Simulation summary

cassiterite (SnO<sub>2</sub>), (110) slab, thickness t = 13.5 Å by GGA-PBEsol → EA 6.72 eV; vs lab value: SnO2 (P42/mnm): electron affinity = 4.3 eV
InAlN<sub>2</sub>, film, in (010) orientation,, ≈12-Å-thick layer with the outermost In substituted by Y, indices in the ordered crystal's lattice basis by GGA-PBEsol → EA 2.11 eV
TaNbO5 (Cm), (010) surface, 7.7 Å film by vdW-DF-C09 → EA 4.03 eV
wurtzite AlAs, (10-10) slab, thickness t = 10.4 Å by PBE+SOC → EA 3.81 eV; vs lab value: AlAs (F-43m): electron affinity = 3.5 eV (300 K)
InGaPSb (P3m1, No. 156), (11-20) slab, thickness t = 8.5 Å by r²SCAN → EA 3.89 eV
Ga2AlP3 (Imm2), (100) surface, 7.7 Å film by GGA-PBE → EA 4.13 eV
Ta<sub>2</sub>O<sub>5</sub>, film, in (010) orientation,, approximately 13 Å thick by GGA-PBEsol → EA 4.75 eV
ZrOSe (P2<sub>1</sub>3, No. 198), (001) slab, thickness t = 5.8 Å by GGA-PBE → EA 3.42 eV